Calculations on Al substituting for In (AlIn) in bixbyite indium oxide (Ia$\bar{3}$) (charge +1, spin 1/2, on the In site with 6 O at a mean 2.19 Å, about C2 symmetry, nucleus: In with 6 O at 2.17 to 2.25 Å, 4.84 Å from the atom with the most spin, mean of 2 alike) with PBEsol on HSE06 geometries yield a quadrupole coupling eQVzz/h of ¹¹⁵In of 154 MHz and a net spin on the atom (in its Voronoi cell) of 0.000 electrons.

Calculations on a Zn vacancy (VZn) in monoclinic InGaZnO$_4$ (IGZO) (P2/m) (Ga and Zn ordered in rows, charge +1, spin 1/2, about C1 symmetry, nucleus: In with 6 O at 2.15 to 2.25 Å, 3.97 Å from the atom with the most spin) with r2SCAN on HSE06 geometries (remark: the state is in doubt) yield a quadrupole coupling eQVzz/h of ¹¹⁵In of 162 MHz and a net spin on the atom (in its Voronoi cell) of 0.000 electrons.